Calculated properties

## monoclinic Ca6O5F (No. 12), S_O center (site 3 of 3), 1 out of 15
r2SCAN+SOC results
average DOS within approximately ±0.4 eV of the Fermi level: 0.200 states/eV per atom

## monoclinic intermetallic Pt4In (No. 15), Cd_In center, 1 out of 6
PBEsol results
remark: doubtful: it relaxed to a cell whose proportions differ from the given one's by over 8%
average DOS within approximately ±0.4 eV of the Fermi level: 0.648 states/eV per atom

## monoclinic hafnium tantalum vanadium carbide (HfTa4VC4) (No. 10), neutral Vac_C center (next to 2 Hf, 3 Ta and 1 V), periodic cell with 30 atoms
r2SCAN+SOC results
average DOS within approximately ±0.4 eV of the Fermi level: 0.361 states/eV per atom

## orthorhombic chromium nickel boride (Cr2NiB2) (No. 71)
r2SCAN+rVV10 results
average DOS within approximately ±0.4 eV of the Fermi level: 0.575 states/eV per atom

## hexagonal LaAlGe (lanthanum aluminum germanide) (No. 194), Sr_La center (site 1 of 2), 1 out of 12
PBEsol results
average DOS within approximately ±0.4 eV of the Fermi level: 0.361 states/eV per atom

## Mn3FeNi12 (Cmmm), neutral Fe-on-Mn antisite (site 2 of 2), 32-atom cell
r2SCAN results
average DOS within approximately ±0.4 eV of the Fermi level: 0.510 states/eV per atom
spin polarization ratio near the Fermi energy: -37.62 %
net magnetic moment of the simulation cell (spin only): 44.08 μ_B
highest spin moment of any atom: 3.660 μ_B

## cubic intermetallic YGa3 (No. 221)
AM05 results
remark: doubtful
average DOS within approximately ±0.4 eV of the Fermi level: 0.357 states/eV per atom

## Zr3AlCN (P-3m1)
HSEsol results
average DOS within approximately ±0.4 eV of the Fermi level: 0.310 states/eV per atom

## tetragonal barium bismuth selenide (Ba8Bi5Se) (No. 82), neutral V_Bi center (site 1 of 2), periodic cell with 28 atoms
HSE12s results
average DOS within approximately ±0.4 eV of the Fermi level: 0.103 states/eV per atom

## monoclinic Zr2Hf3C2N3 (No. 12), Ti_Zr center, 1 out of 6
HSE06 results
average DOS within approximately ±0.4 eV of the Fermi level: 0.194 states/eV per atom

## Pd8Au (I4/mmm), neutral Au-on-Pd antisite (next to 2 Au and 10 Pd), 27-atom cell
HSE06 results
average DOS within approximately ±0.4 eV of the Fermi level: 1.135 states/eV per atom

## tetragonal barium indium phosphide (BaInP) (No. 129), neutral V_In center, periodic cell with 24 atoms
HSE06 results
remark: doubtful: the average over energy may be far from the value at the Fermi level itself, and can even change the other way
average DOS within approximately ±0.4 eV of the Fermi level: 0.355 states/eV per atom